Task: estimate the HSE result for C on O's site near the interface of amorphous Al2O3 on β-Ga2O3(-201) (distance into β-Ga2O3 from interface 1: 0.8 Å) (remark: one site in one model; includes a wider rearrangement of the stack; this method missed its lab check).
Answer: thermodynamic transition level ε(+4/0) relative to the β-Ga2O3 VBM 2.91 eV

Q: What does TASK give for Al on Ga's site with added H near the interface of amorphous SiO2 on β-Ga2O3(-201) (2.5 Å into the β-Ga2O3 from interface 1) (remark: one site in one model; a metastable level in HSE06; involves a charge at which the stack's own anions bond to each other; its depth differs with its charge; the same calculation in HSE06 missed its lab check)?
A: The thermodynamic transition level ε(+3/+2) relative to the β-Ga2O3 VBM is 0.11 eV.